Simulation summary

| compound | functional | remark | ΔE of reaction with adsorbates at infinite separation [eV] |
|---|---|---|---|
| HfSi(210) surface reaction HCO* → CO* + H* (Si-terminated slab, cell edges b < c < a) | RPBE//rev-vdW-DF2 | not checked against measurements | 0.24 |